Simulation summary

Formula & System & Theory & Remark & Result \\
\hline
(101) surface of α-cristobalite SiO2 at a coverage of 4.9 OCH3 nm⁻² & reaction aniline → NHPh* + H* (by N-H scission, opening one of the surface's Si-O bonds), 1.63 nm² surface unit cell, gas-phase pressure of 10 Pa & transition-state theory on rev-vdW-DF2//r2SCAN+rVV10 & this method missed its lab check on sticking probabilities; with estimated vibrations & log10 of the first-order rate constant for reaction of the adsorbed species, in s⁻¹, at 250 °C -9.4 \\
amorphous Si3N4 with 4.3 F and 4.3 NH per nm² & reaction RuO4 → RuO4* (in which the surface's N-Si bond parts), 1.16 nm² cell, gas at 10 Pa & transition-state theory on optB88-vdW//r2SCAN+rVV10 & r2SCAN+rVV10 missed its lab check on sticking probabilities; its edge-sharing tetrahedra may be unusually reactive; one patch of a glass that a learned potential made; the slab has a lower form; with estimated vibrations & log10 of the first-order rate constant for reaction of the adsorbed species, in s⁻¹, at 250 °C 0.5 \\
a-HfO2 (6.7 OH/nm²) & reaction [C4H4N]* + Hf(NMe2)4 → NMe2* + [C4H4N]Hf(NMe2)3 (Hf(NMe2)4 = tetrakis(dimethylamido)hafnium) at a full inhibitor layer of pyrrole (bound by pyrrole + OH* → C4H4N* + H2O; 3.3 per nm²), 1.19 nm² surface unit cell, gas-phase pressure of 10 Pa & transition-state theory on ωB97M-V//r2SCAN+rVV10 & not checked against measurements; from a constrained structure, not a true saddle; one patch of a glass that a learned potential made; the constraint may raise the top; with estimated vibrations & log10 of the first-order rate constant for reaction of the adsorbed species, in s⁻¹, at 250 °C -5.4 \\
amorphous Al2O3 with 7.2 OH per nm² & reaction WF6 → WF5* + F* at a full inhibitor layer of acetic acid (bound by AcOH + OH* → C2H3O2* + H2O; 5.4 per nm²), 1.11 nm² cell, gas at 10 Pa & transition-state theory on optB88-vdW//r2SCAN+rVV10 & not checked against measurements; from a constrained structure, not a true saddle; one patch of a glass that a learned potential made; the reference layer relaxed to a lower form; the slab has a lower form; with estimated vibrations & log10 of the first-order rate constant for reaction of the adsorbed species, in s⁻¹, at 400 °C -0.2 \\
Ru (0001), bare & reaction [C5H14NSi]* + Ru(EtCp)(NC4H4) → EtCp* + [C5H14NSi]Ru(NC4H4)* (Ru(EtCp)(NC4H4) = (ethylcyclopentadienyl)(pyrrolyl)ruthenium) at a full inhibitor layer of (dimethylamino)trimethylsilane (bound by SiMe3(NMe2) → SiC5H14N* + ½ H2; 1.9 per nm²), 1.57 nm² surface unit cell, gas-phase pressure of 10 Pa & transition-state theory on rev-vdW-DF2//r2SCAN+rVV10 & not checked against measurements; from a constrained structure, not a true saddle; with estimated vibrations & log10 of the first-order rate constant for reaction of the adsorbed species, in s⁻¹, at 250 °C -34.1 \\